First-principles data

TiBi2H (R3m, No. 160) was studied in optB86b-vdW, where its enthalpy of formation equals -0.2 eV/atom.